First-principles data

Sc2HfRu3(101) slab [No. 123], 12.1 Å film | DFT (PBEsol) | surface energy 2.54 J/m2
Pt2SSe3 [No. 11], 2D form, 2 layers | r2SCAN+D3(BJ) | VBM depth below vacuum 5.44 eV
InGa4P4As [No. 160] | HSE06 hybrid DFT | computed direct band gap 1.772 eV
Mg5S4Se [No. 139] | PET-OMat-S (machine-learned potential) | atomic volume 18.5 Å³/atom